Calculated properties

A (100) slab of BeCaPb2Ti [P4/nmm, tetragonal] (thickness t = 4.5 Å) was studied in r2SCAN meta-GGA, where its density of states within about 0.2 eV of the Fermi level equals 0.591 states/eV per atom, its spin polarisation near the Fermi level equals 42.17 % and its largest spin moment on one atom equals 1.443 μB. Within GGA-PBEsol, gamma-MoNi3 is found to have a density of states within about 0.2 eV of the Fermi level of 0.780 states/eV per atom. Within optB88-vdW, SeTaTe [R3m, rhombohedral] is found to have a density of states within about 0.2 eV of the Fermi level of 0.828 states/eV per atom and a mean Fermi velocity of 2.686 10⁵ m/s. A (11-20) slab of BaLu2Zr [P-6m2, hexagonal] (thickness t = 5.2 Å) was studied in GGA-PBEsol, where its density of states within about 0.2 eV of the Fermi level equals 1.358 states/eV per atom. The (001) surface of BaNi2As2 [C2/m] (11.9 Å film) was studied in GGA-PBEsol, where its density of states within about 0.2 eV of the Fermi level equals 0.683 states/eV per atom. A (100) film of Fe4Ni (t_film ≈ 12 Å, surface ∥ parent {211}_cubic, outermost Fe → Ru) was studied in r2SCAN meta-GGA, where its density of states within about 0.2 eV of the Fermi level equals 0.738 states/eV per atom, its spin polarisation near the Fermi level equals -42.29 % and its largest spin moment on one atom equals 2.988 μB. Within GGA-PBE, lithium osmate (LiOsO3) [R-3c, rhombohedral] is found to have a density of states within about 0.2 eV of the Fermi level of 0.532 states/eV per atom. Within r2SCAN meta-GGA, delafossite CoO2Pd (remark: doubtful) is found to have a density of states within about 0.2 eV of the Fermi level of 0.145 states/eV per atom. Within GGA-PBE, CrMo2N4V [P-3m1, trigonal] (remark: doubtful) is found to have a density of states within about 0.2 eV of the Fermi level of 0.600 states/eV per atom. CuInSSe [P3m1] was studied in GGA-PBEsol, where its density of states within about 0.2 eV of the Fermi level equals 0.175 states/eV per atom, its mean Fermi velocity equals 2.670 10⁵ m/s, its shear modulus (Hill average) equals 17.03 GPa, its Young's modulus (Hill average) equals 46.76 GPa, its elastic constant C11 equals 82.44 GPa and its elastic constant C12 equals 53.84 GPa. Within AM05, AlAsGeSe [P4/mmm, tetragonal] is found to have a density of states within about 0.2 eV of the Fermi level of 0.248 states/eV per atom. Within GGA-PBE, the (10-10) surface of YSc2N3 [P-3m1] (5.6 Å film) is found to have a density of states within about 0.2 eV of the Fermi level of 0.464 states/eV per atom. A (11-20) slab of InS2Ta [P-6m2, hexagonal] (thickness t = 8.3 Å) was studied in GGA-PBE (remark: doubtful), where its density of states within about 0.2 eV of the Fermi level equals 0.571 states/eV per atom. Within r2SCAN meta-GGA, a (101) slab of CuAl2-type AgIn2 (thickness t = 11.1 Å) (remark: doubtful) is found to have a density of states within about 0.2 eV of the Fermi level of 0.355 states/eV per atom. Fe2PdPt [P4/mmm, tetragonal] was studied in GGA-PBE, where its density of states within about 0.2 eV of the Fermi level equals 0.663 states/eV per atom, its mean Fermi velocity equals 4.579 10⁵ m/s, its spin polarisation near the Fermi level equals -50.55 %, its shear modulus (Hill average) equals 85.48 GPa, its Young's modulus (Hill average) equals 222.1 GPa and its elastic constant C11 equals 344.1 GPa. Within GGA-PBE, O4TaTi [Cmmm, orthorhombic] is found to have a density of states within about 0.2 eV of the Fermi level of 0.528 states/eV per atom, a spin polarisation near the Fermi level of 56.79 % and a largest spin moment on one atom of 0.496 μB. Within r2SCAN meta-GGA, a (11-20) slab of Al3Ir [R-3m, rhombohedral] (thickness t = 5.8 Å) (remark: doubtful) is found to have a density of states within about 0.2 eV of the Fermi level of 0.467 states/eV per atom. The (010) surface of ZrGe [Pnma] (7.9 Å film) was studied in AM05, where its density of states within about 0.2 eV of the Fermi level equals 0.521 states/eV per atom. Within r2SCAN meta-GGA, AgAsFe [P4/nmm, tetragonal] (remark: doubtful) is found to have a density of states within about 0.2 eV of the Fermi level of 0.401 states/eV per atom. A (110) slab of Cu2HgZn [Pmmm, orthorhombic] (thickness t = 6.4 Å) was studied in PW91, where its density of states within about 0.2 eV of the Fermi level equals 0.261 states/eV per atom. The (010) surface of WMoGeSi3 [Amm2] (4.6 Å film) was studied in GGA-PBEsol, where its density of states within about 0.2 eV of the Fermi level equals 0.674 states/eV per atom. A sheet of BiSe4Ta [Cm, monoclinic] (1-layer) was studied in GGA-PBE, where its density of states within about 0.2 eV of the Fermi level equals 0.272 states/eV per atom. A (11-20) film of C2SiTa (thickness ≈ 10 Å, indices referred to the ordered cell) was studied in GGA-PBEsol, where its density of states within about 0.2 eV of the Fermi level equals 0.247 states/eV per atom. Within r²SCAN+D4, Bi2EuMg2 [P-3m1, trigonal] is found to have a density of states within about 0.2 eV of the Fermi level of 0.342 states/eV per atom, a spin polarisation near the Fermi level of 99.64 % and a largest spin moment on one atom of 6.587 μB. Within GGA-PBE, the (010) surface of Nb2AsP [Imm2] (6.8 Å film) is found to have a density of states within about 0.2 eV of the Fermi level of 0.567 states/eV per atom. Within LDA (VWN), ReRu [R-3m, rhombohedral] is found to have a density of states within about 0.2 eV of the Fermi level of 0.989 states/eV per atom and a mean Fermi velocity of 5.658 10⁵ m/s. Within GGA-PBE, GeMn2Si [P21, monoclinic] is found to have a density of states within about 0.2 eV of the Fermi level of 0.661 states/eV per atom, a spin polarisation near the Fermi level of -47.21 % and a largest spin moment on one atom of 1.112 μB. A (110) slab of B2 ruthenium aluminide [Pm-3m, cubic] (thickness t = 12.5 Å) was studied in DFT-LDA, where its density of states within about 0.2 eV of the Fermi level equals 0.890 states/eV per atom. Within optB88-vdW, a (100) slab of NbO4V [Imm2, orthorhombic] (thickness t = 8.0 Å) (remark: doubtful) is found to have a density of states within about 0.2 eV of the Fermi level of 0.207 states/eV per atom and a spin polarisation near the Fermi level of 99.98 %. Within r2SCAN meta-GGA, the (001) surface of PdNiGe [P4/nmm] (12.4 Å film) is found to have a density of states within about 0.2 eV of the Fermi level of 0.198 states/eV per atom. Within GGA-PBE, AuGeY [P63mc, hexagonal] (remark: doubtful) is found to have a density of states within about 0.2 eV of the Fermi level of 0.141 states/eV per atom. Within GGA-PBE, a (010) slab of AuCuSn2 [Imm2, orthorhombic] (thickness t = 5.3 Å) is found to have a density of states within about 0.2 eV of the Fermi level of 0.640 states/eV per atom.